First-principles data

InGaZnO4 (amorphous), In atom (neighbours O at 2.10, 2.11, 2.12, 2.15 and 2.21 Å; nearest metal Ga at 3.00 Å; 2.42 Å from the defect) at an O vacancy (charge +1; the missing O was bonded to 2 In and 2 Zn; nearest metals In at 2.1 Å, Zn at 2.4 Å, In at 2.4 Å, Zn at 2.8 Å and Zn at 3.8 Å) | r2SCAN meta-GGA (remark: a learned potential made the glass; it may ionize in a larger cell; this form is never the stable one in HSE06) | s-like net spin within the atom's PAW radius: 0.006 electrons | l = 1 projected spin population in the atom's PAW augmentation sphere: 0.002 electrons | d spin density integrated over the atom's PAW sphere: 0.002 electrons